{"formula": "PdAs4", "sg": "P21/c", "xc": "r2SCAN meta-GGA", "elastic modulus c44 [GPa]": 41.0, "elastic modulus c55 [GPa]": 43.3, "elastic modulus c66 [GPa]": 30.3, "elastic modulus c15 [GPa]": -8.0, "elastic modulus c25 [GPa]": 1.8, "elastic modulus c35 [GPa]": -14.0}
{"formula": "V2Mg3O8", "sg": "Cmce", "xc": "r2SCAN shifted to the HSE06 gap", "n∞": 1.98, "optical dielectric constant": 3.93, "optical constant n at 589 nm": 2.03, "birefringence in the long-wavelength limit": 0.046, "optical anisotropy Δn (589 nm)": 0.049, "Abbe value": 27}